Relaxed structures from a DFT study of the aqueous cleavage of the Si-Si bond of SiH2-SiH2 in the ring SiH2(SiH2)5 (a cluster model of amorphous silicon) by F⁻; 3 further explicit waters

They can include metastable forms and fragments. Learned potentials proposed many of the starting structures.

The reactants' complex (1 F, 18 H, 3 O and 6 Si atoms, charge -1, singlet), relaxed in B3LYP-D4 in a continuum of water:
28
pbc="F F F"
Si 1.818 0.068 2.102
Si 0.134 1.67 1.769
Si -1.979 0.647 1.836
Si -2.156 -1.092 0.268
Si -0.441 -2.662 0.597
Si 1.686 -1.669 0.528
F 0.325 1.067 -2.536
O 2.651 1.76 -1.64
O -1.696 2.521 -1.831
O -0.053 -1.385 -3.271
H 1.638 -0.516 3.461
H 3.162 0.709 2.058
H 0.322 2.342 0.457
H 0.217 2.713 2.83
H -3.054 1.655 1.621
H -2.17 0.064 3.195
H -3.478 -1.763 0.414
H -2.074 -0.546 -1.112
H -0.618 -3.268 1.947
H -0.538 -3.757 -0.408
H 1.958 -1.129 -0.83
H 2.726 -2.694 0.826
H 1.755 1.473 -1.977
H 3.056 0.949 -1.301
H -0.909 1.96 -2.085
H -1.431 2.952 -1.006
H -0.928 -1.628 -2.937
H 0.077 -0.44 -2.973

The products' complex (1 F, 18 H, 3 O and 6 Si atoms, charge -1, singlet), relaxed in B3LYP-D4 in a continuum of water:
28
pbc="F F F"
Si 0.44 1.529 0.517
Si -1.593 0.64 1.286
Si -2.894 0.094 -0.59
Si -3.12 1.986 -1.96
Si 1.158 -2.087 -0.67
Si 1.239 0.193 -1.24
F 2.323 -1.405 0.873
O 0.25 -2.744 -2.012
O 4.32 0.294 1.252
O 1.382 -1.385 3.34
H 1.421 1.623 1.633
H 0.162 2.919 0.052
H -2.338 1.62 2.125
H -1.361 -0.578 2.111
H -2.211 -0.981 -1.361
H -4.241 -0.409 -0.202
H -3.831 3.065 -1.224
H -3.885 1.678 -3.198
H 0.241 -2.455 0.44
H 2.333 -2.956 -0.916
H 2.631 0.622 -1.566
H 0.411 0.519 -2.441
H -0.636 -2.368 -2.123
H 0.418 -1.314 3.269
H -1.778 2.493 -2.348
H 3.573 -0.332 1.087
H 1.699 -1.393 2.402
H 3.885 1.133 1.464

An intermediate (1 F, 18 H, 3 O and 6 Si atoms, charge -1, singlet), relaxed in B3LYP-D4 in a continuum of water:
28
pbc="F F F"
Si 1.193 -0.806 3.504
Si -0.788 -1.905 2.889
Si -1.137 -1.646 0.582
Si -1.08 0.646 0.057
Si 1.139 1.4 0.191
Si 1.2 1.385 2.642
F 1.221 1.369 -1.781
O -0.455 2.332 -3.69
O 0.889 -1.004 -2.931
O -1.497 -0.302 -4.103
H 2.322 -1.581 2.907
H 1.36 -0.9 4.986
H -0.774 -3.348 3.271
H -1.943 -1.276 3.592
H -2.432 -2.265 0.177
H -0.061 -2.357 -0.168
H -1.75 0.862 -1.256
H -1.917 1.335 1.083
H 1.454 2.85 0.065
H 2.251 0.412 0.105
H 0.08 2.089 3.349
H 2.44 2.02 3.205
H -0.907 1.49 -3.911
H 0.16 2.07 -2.969
H 0.843 -1.667 -2.225
H 1.07 -0.148 -2.468
H -2.199 -0.407 -3.444
H -0.684 -0.649 -3.66

An intermediate (1 F, 18 H, 3 O and 6 Si atoms, charge -1, singlet), relaxed in B3LYP-D4 in a continuum of water:
28
pbc="F F F"
Si -0.1 -2.793 1.058
Si -0.997 -1.605 2.875
Si -1.037 0.695 2.4
Si 1.007 1.586 1.59
Si -1.248 -0.133 -1.721
Si -1.207 -2.356 -0.968
F -2.89 0.176 -1.854
O 1.201 -0.464 -1.58
O 1.987 1.777 -2.908
O 1.064 3.611 -1.092
H -0.2 -4.263 1.299
H 1.347 -2.482 0.902
H -0.126 -1.881 4.058
H -2.328 -2.213 3.186
H -2.185 0.856 1.45
H -1.502 1.385 3.649
H 1.737 1.483 2.927
H 1.539 0.265 1.03
H -0.814 0.063 -3.122
H -0.837 0.951 -0.811
H -2.617 -2.826 -0.823
H -0.589 -3.187 -2.041
H 1.455 -0.27 -0.658
H 1.551 0.312 -2.09
H 1.676 2.475 -2.275
H 2.945 1.903 -2.973
H 0.137 3.826 -1.28
H 1.032 3.107 -0.227

An intermediate (1 F, 18 H, 3 O and 6 Si atoms, charge -1, singlet), relaxed in B3LYP-D4 in a continuum of water:
28
pbc="F F F"
Si -0.295 -2.088 0.291
Si -1.74 -1.414 2.015
Si -1.718 0.921 2.299
Si 0.483 1.704 1.933
Si -1.53 0.814 -2.179
Si -1.022 -1.456 -1.85
F -3.128 0.642 -2.739
O 0.519 1.236 -1.439
O 2.749 -0.222 -2.004
O 3.388 0.457 0.561
H -0.173 -3.577 0.29
H 1.067 -1.547 0.545
H -1.27 -2.078 3.268
H -3.095 -1.976 1.73
H -2.704 1.461 1.313
H -2.363 1.171 3.632
H 0.329 3.113 2.487
H 1.075 1.054 3.177
H -0.967 1.449 -3.391
H -1.827 1.697 -1.036
H -2.216 -2.288 -2.181
H 0.04 -1.837 -2.827
H 0.606 1.322 -0.45
H 1.304 0.705 -1.732
H 3.361 0.226 -2.608
H 3.096 -0.033 -1.096
H 3.507 -0.304 1.151
H 2.522 0.847 0.838

A reactant or product on its own (1 F, 13 H and 6 Si atoms, singlet), relaxed in B3LYP-D4 in a continuum of water:
20
pbc="F F F"
F 1.347 -1.107 1.522
Si 0.052 -2.093 1.735
Si -1.811 -1.067 0.74
Si -1.706 1.248 1.115
Si 0.297 2.162 0.294
Si 0.753 1.38 -1.875
Si 1.72 -0.759 -1.919
H 0.424 -3.4 1.142
H -0.11 -2.237 3.202
H -3.038 -1.658 1.342
H -1.818 -1.338 -0.722
H -2.85 1.903 0.424
H -1.834 1.508 2.576
H 0.164 3.646 0.259
H 1.423 1.828 1.204
H -0.514 1.36 -2.658
H 1.688 2.32 -2.555
H 2.007 -1.147 -3.326
H 2.996 -0.769 -1.159
H 0.809 -1.779 -1.341
